Computed values

Calculations on the dissociation of adsorbed SiF(CH3)3 into adsorbed Si(CH3)3 and F on Mo(110) with RPBE//rev-vdW-DF2 (remark: not checked against measurements) yield a reaction energy at infinite separation of the adsorbed species of 0.05 eV.
With r2SCAN with semicore states, we obtain for an O atom (bonded to 3 In and 1 Ga at 1.87 to 2.26 Å) in indium gallium oxide (amorphous, 3 In per 1 Ga) (defect-free, quenched sample 4) (remark: such values missed their lab check; a learned potential made the glass) an oxygen-17 quadrupolar coupling C_Q of -2.01 MHz.
With r2SCAN, we obtain for BCLuNi in P4/nmm (r2SCAN structure) an a-axis ρ₀λ figure of merit in the constant-mean-free-path approximation of 25.7 ×10⁻¹⁶ Ω m², a ρ₀λ product along c (constant mean free path approximation) of 20.1 ×10⁻¹⁶ Ω m² and a resistivity × mean free path (constant MFP, based on direction-averaged conductivity) of 23.5 ×10⁻¹⁶ Ω m².
Calculations on gaseous GaMe(NH2) (name: amido(methyl)gallium) with ωB97M-V without VV10//ωB97X-D3(BJ) yield a dipole moment μ of 0.49 D.
With optB88-vdW//rev-vdW-DF2, we obtain for *Ti(NH)F2 → *TiNF2 + *H on the N/Ti-terminated TiN(100) facet (remark: this method puts whole depositions too far uphill) a reaction energy at infinite separation of the adsorbed species of 0.61 eV.
With transition-state theory on ωB97M(2)//PBE0-D3(BJ), we obtain for the gas-phase reaction SiH2(NHtBu)2 + NH3 → SiH2(NH2)(NHtBu) + tBuNH2 (remark: not checked against measurements; the barrier from the reactants' complex may be much higher) a decadic logarithm of the rate per molecule (s⁻¹) at T = 200 °C with 100 Pa of the co-reactant of -11.3, a decadic logarithm of the rate per molecule (s⁻¹) at T = 300 °C with 100 Pa of the co-reactant of -9.0 and a decadic logarithm of the rate per molecule (s⁻¹) at T = 400 °C with 100 Pa of the co-reactant of -7.4.
With PBEsol on HSE06 geometries, we obtain for an O vacancy (charge 0; 4.6 Å into the amorphous SiO2 from the interface; nearest its centre are Si at 1.2 Å, Si at 1.3 Å and O at 2.2 Å) in a stack of o-Hf0.5Zr0.5O2(100) on a-SiO2 (remark: atoms' shifts narrowly missed their lab check; one small model of the interface; the alloy is an ordered stand-in) an initial-state O 1s BE shift due to the defect for the atom with the higher of 2 distinct values 2.5 Å from its center of 0.15 eV, an initial-state Si 2p binding energy shift due to the defect, for a single atom 3.4 Å from the defect centre of 0.00 eV, an initial-state O 1s binding energy shift due to the defect, for a single atom 3.5 Å from the defect centre of 0.03 eV, an initial-state Si 2p binding energy shift due to the defect, for a single atom 3.6 Å from the defect centre of 0.06 eV, a defect-induced initial-state O 1s binding-energy shift averaged over 2 atoms 3.8 Å from the defect center of -0.02 eV and a defect-induced initial-state Si 2p binding-energy shift for one atom 3.9 Å from the defect center (lower-valued of 2 site types at that distance) of 0.11 eV.
With transition-state theory on RPBE//r2SCAN+rVV10, we obtain for the reaction O-Hf(NEt2)3* + H2O → O-Hf(NEt2)2(OH)* + HNEt2 (co-reactant's ligand exchange; following O-H* + Hf(NEt2)4 → O-Hf(NEt2)3* + HNEt2; the grafted Hf is bonded to two O of the surface) on hydroxylated monoclinic HfO2(-111) with 2.3 terminal and 2.3 bridging OH/nm² (1.31 nm² cell) (remark: r2SCAN+rVV10 missed its lab check on barriers; a higher saddle may lie on the way; the barrier may be largely the molecule's release from another site) a base-10 logarithm of the per-site rate (s⁻¹, per free site) of barrier crossing from the gas at 1 Torr and 300 °C of -7.2, a base-10 logarithm of the per-site rate (s⁻¹, per free site) of barrier crossing from the gas at 1 Torr and 400 °C of -5.8, a log10 of the rate constant in s⁻¹ from the adsorbed state at 100 °C of -6.5, a log10 of the rate constant in s⁻¹ from the adsorbed state at 200 °C of -2.4, a log10 of the rate constant in s⁻¹ from the adsorbed state at 300 °C of 0.2 and a log10 of the rate constant in s⁻¹ from the adsorbed state at 400 °C of 2.1.
With LAK + Boltzmann transport with a constant relaxation time, we obtain for tetragonal trinickel phosphide (r2SCAN structure) (remark: the same calculation in r2SCAN missed its lab check on Hall coefficients for a constant mean free path; so anisotropic that a polycrystal's value can lie far from the mean) an ordinary RH (B ∥ a, B → 0, 295 K) of -0.394 ×10⁻¹⁰ m³/C, a low-field ordinary Hall coefficient RH at 295 K for B ∥ c of 7.51 ×10⁻¹⁰ m³/C and an orientationally averaged weak-field ordinary Hall coefficient at 295 K of 2.24 ×10⁻¹⁰ m³/C.
With HSE06 on r2SCAN geometries, we obtain for an O atom (neighbours Zn at 1.94 Å (which has 3 O), Zn at 1.99 Å (3 O), In at 2.25 Å (6 O), In at 2.26 Å (5 O); 2.8 Å from the defect) at an O vacancy (charge +1; the missing O was bonded to 1 In, 1 Ga and 2 Zn; nearest metals Zn at 1.7 Å, Zn at 2.0 Å, In at 2.3 Å, Ga at 2.9 Å and Ga at 3.7 Å) in amorphous In-Ga-Zn-O (In:Ga:Zn = 1:1:2) (remark: a learned potential made the glass; this form is never the stable one in HSE06) a s-projected atomic spin population (PAW sphere) of 0.007 electrons and a spin-up minus spin-down p occupancy of the atom's PAW sphere of 0.054 electrons.
With LAK ΔSCF on r2SCAN geometries, we obtain for an In atom (neighbours O at 2.06, 2.11, 2.12, 2.18 and 2.23 Å; nearest metal Zn at 3.02 Å) in amorphous InGaZnO4 of low density (5.24 g/cm³) (defect-free, quenched sample 4) (remark: not checked against measurements; a learned potential made the glass) an In 3d binding energy relative to the average for indium in the defect-free film of -0.26 eV.
Calculations on the reaction Ta(C2H5)F4* → TaF4* + C2H5* on Al-terminated Al3Ta(110) with rev-vdW-DF2 (remark: this method missed its lab check; the saddle has no imaginary mode on a rigid slab; the saddle is mainly another motion than the bond's breaking) yield an activation energy from the adsorbed reactant of 0.40 eV.